First-principles data

freestanding Hf₀.₅Zr₀.₅O₂ membrane with (011) faces and 6 cation layers, derived from the polar oIII polymorph (Pca2_1), polar c axis, alternating Hf/Zr planes, 1 × (F⁻ added to the positive face, O → F on the negative face) per 37 Å² surface cell / r2SCAN+rVV10 (remark: not checked against measurements) / effective coordination number in cation layer 1 (counted from the polarization's positive face): 5.5 / effective coordination number in cation layer 2 (counted from the polarization's positive face): 6.5 / effective coordination number in cation layer 3 (counted from the polarization's positive face): 6.8 / effective coordination number in cation layer 4 (counted from the polarization's positive face): 6.6 / effective coordination number in cation layer 5 (counted from the polarization's positive face): 6.8 / effective coordination number in cation layer 6 (counted from the polarization's positive face): 5.2
Langmuir–Hinshelwood step Al(CH₃)₃* + MoO₂I₂* → Al(CH₃)₃I* + MoO₂I* on Mo(321) / optB88-vdW//rev-vdW-DF2 (remark: this method puts whole depositions too far uphill) / reaction energy (each species adsorbed separately): 1.13 eV
the reaction MoI4* + Si* → MoI3* + SiI* on Si-terminated Mo5Si3(110) / RPBE//rev-vdW-DF2 (remark: this method puts whole depositions too far uphill) / reaction energy (each species adsorbed separately): -1.92 eV
rhodium aluminide [Pm-3m, cubic], unsupported (110) film with a thickness of 0.63 nm, made, 3-layer slab / PBEsol + non-self-consistent spin-orbit coupling on rescaled r2SCAN geometries / density of states at the Fermi level: 0.489 states/(eV atom)
a-InGaZnO₄, O atom (neighbours Ga at 1.80 Å (which has 4 O), Zn at 1.86 Å (4 O), Zn at 1.94 Å (4 O); 2.52 Å from the defect) at an O vacancy (charge +2; the missing O was bonded to 1 In, 1 Ga and 1 Zn; nearest metals In at 1.7 Å, Zn at 2.1 Å, Zn at 3.0 Å, Ga at 3.1 Å and Ga at 3.4 Å), 1 eV broadening, energies calibrated against the measured ZnO peak / r2SCAN with a full core hole (remark: not checked against measurements; a learned potential made the glass; includes a lasting rearrangement of the glass) / peak cross-section of the O K-edge absorption (1st of 4 peaks): 1.13 Mb / peak cross-section of the O K-edge absorption (2nd of 4 peaks): 1.18 Mb / peak cross-section of the O K-edge absorption (3rd of 4 peaks): 0.50 Mb / peak cross-section of the O K-edge absorption (4th of 4 peaks): 0.37 Mb
rhombohedral barium titanate, copper substitutional on barium (Cu_Ba), Δμi = 0 for all elements, relative to the elemental phases / hybrid DFT (HSE06) (remark: not checked against measurements) / formation energy with Fermi level in mid gap: 6.41 eV / most stable charge with Fermi level in mid gap: 0.00 e / formation energy with Fermi level at valence band top (charge +1): 5.05 eV / formation energy with Fermi level at valence band top (charge 0): 6.41 eV / formation energy with Fermi level at valence band top (charge -1): 9.09 eV
surface-fluorinated wurtzite ZnO(10-10), θ(F) = 11.9 nm⁻², reaction Zn* + 2 F* + 2 Hhfac(g) → Zn vacancy + Zn(hfac)2(g) + 2 HF(g) at a top Zn atom (originally bonded to 4 F and 1 O), surface unit cell of 1.34 nm² / ωB97M-V//r2SCAN+rVV10 (remark: r2SCAN+rVV10 missed its lab check on which materials etch; a structure isn't fully relaxed; the surface is metastable, as it has a lower form) / overall reaction energy per atom removed: 1.35 eV
hydroxylated m-ZrO₂(-111) with 4.5 × 10¹⁴ bridging OH/cm², reaction C4H9O2* + H2 → C4H10O2 + H* at a full inhibitor layer of butanal (bound by butanal + H* → C4H9O*; 3.0 per nm²), 1.33 nm² slab cell, gas phase at 10 Pa / transition-state theory on rev-vdW-DF2//r2SCAN+rVV10 (remark: r2SCAN+rVV10 missed its lab check on layers' densities and losses; the reference surface relaxed to a lower form) / Arrhenius activation energy of the reaction from the adsorbed state (250 °C): 1.28 eV / log10 of the rate constant of the reaction from the adsorbed state in s⁻¹ (250 °C): -1.5 / log10 of the reverse rate constant in s⁻¹ (250 °C): 11.8 / Arrhenius activation energy of desorption of the gaseous product (250 °C): 1.36 eV / log10 of the rate constant of desorption of the gaseous product in s⁻¹ (250 °C): 5.2 / log10 of the reaction probability per collision (250 °C): -21.5
HfSiO₄ (amorphous), reaction Hf-O + NH3 → Hf-NH2 + H-O of one molecule with one Hf-O bond, single reaction site picked for a low TS: breaking bond 1.93 Å, first shell of attacked Hf 6 O, first shell of leaving O 2 Hf, angle at leaving atom 144° / r2SCAN on r2SCAN+rVV10 geometries (remark: not checked against measurements; a learned potential made the glass; other bonds change too; the search is unsure in glasses with a metal) / energy of the molecule beside the bond before it reacts (relative to the free gas and the empty glass): -0.43 eV
4H-silicon carbide, pair made of a nitrogen substitutional on carbon and a silicon monovacancy (N_C–V_Si), 4H polytype, charge -2, spin 1/2, on the hexagonal site of C and the quasi-cubic site of Si, about C1 symmetry, nucleus: Si with 4 C at 1.84 to 1.90 Å, 1.84 Å from the atom with the most spin / r2SCAN on HSE06 geometries (remark: the isotropic part lacks core polarization) / isotropic ²⁹Si hyperfine coupling a: 30.3 MHz / axial ²⁹Si hyperfine coupling b (A∥ = a + 2b): 1.22 MHz
polar orthorhombic ZrO₂ (Pca2₁) with N on 6.25% of anion sites, charge-compensated by vacancies on 3.12% of O sites, zero external stress, Zr₃₂O₅₈N₄ periodic cell, one domain, index 1 for the long axis and 3 for the polar axis, pointing along P relative to fluorite / DFT (LDA) (remark: not checked against measurements; the polar phase is strongly distorted; a more distorted form of the stress-free polar phase is lower) / piezoelectric constant d33: -0.9 pm/V / piezoelectric constant d31: 2.4 pm/V / piezoelectric constant d32: -2.1 pm/V / piezoelectric constant d15: 3.5 pm/V / piezoelectric constant d24: 16.3 pm/V / piezoelectric constant d33,f of a clamped film (along c): -0.97 pm/V
an isolated pair of neutral Be and Cl atoms, lowest electronic state found, head-on collision, by centre-of-mass energy / scalar-relativistic MP2 (remark: not checked against measurements) / distance of closest approach (at 1 eV): 1.306 Å / distance of closest approach (at 3 eV): 1.251 Å / distance of closest approach (at 10 eV): 1.126 Å / distance of closest approach (at 30 eV): 0.940 Å / distance of closest approach (at 100 eV): 0.658 Å / distance of closest approach (at 300 eV): 0.4412 Å
clean (0001) facet of Ru, reaction Ru(dmbd)(CO)3 → Ru(dmbd)(CO)2* + CO* (Ru(dmbd)(CO)3 = tricarbonyl(2,3-dimethylbutadiene)ruthenium) at a full inhibitor layer of pyridine (bound by pyridine → pyridine*; 2.5 per nm²), 1.57 nm² surface unit cell / optB88-vdW//r2SCAN+rVV10 (remark: not checked against measurements; other bonds change too; the inhibitors move aside, over an unknown barrier) / reaction energy (from the separated reactants to the adsorbed products): -2.48 eV
TiO₂:Hf (rutile, 6 Hf_Ti in 8 f.u.), single-domain Cm phase at 0 K, one quasirandom cell, lattice parameters fixed at their stress-free values, ideal rutile frame with a ≤ b / DFT-PBEsol (remark: the same calculation in r2SCAN+rVV10 missed its lab check; the cell is polar, so this may be a frozen ferroelectric's response; undoped rutile TiO2 comes out much too soft) / permittivity between fields of ±1 MV/cm (along c): 39.4 / polarization induced by 1 MV/cm (along c, in the stiffer sense): 3.40 μC/cm² / energy density stored at 1 MV/cm (along c, in the stiffer sense): 1.69 J/cm³ / polarization induced by 1 MV/cm (along c, in the softer sense): 3.40 μC/cm² / energy density stored at 1 MV/cm (along c, in the softer sense): 1.70 J/cm³
an adlayer of dmap on Al/Ni-terminated NiAl(110), 0.94 nm² cell, dmap: 1-dimethylamino-2-propoxide / rev-vdW-DF2 (remark: not checked against measurements) / mean formation energy per adsorbate (1.1 per nm², against CH4(g), H2O(g), NH3(g) and H2(g)): 2.96 eV / mean formation energy per adsorbate (2.1 per nm², against CH4(g), H2O(g), NH3(g) and H2(g)): 3.29 eV / mean formation energy per adsorbate (3.2 per nm², against CH4(g), H2O(g), NH3(g) and H2(g)): 3.48 eV / mean formation energy per adsorbate (4.3 per nm², against CH4(g), H2O(g), NH3(g) and H2(g)): 3.66 eV
gas-phase dissociative ionization e⁻ + AlMe2(NiPr2) → AlMe2 + NiPr2⁺ (rearranged) + 2 e⁻ / B2GP-PLYP-D3(BJ)//ωB97X-D3(BJ) (remark: not checked against measurements) / thermochemical threshold energy at 0 K: 9.05 eV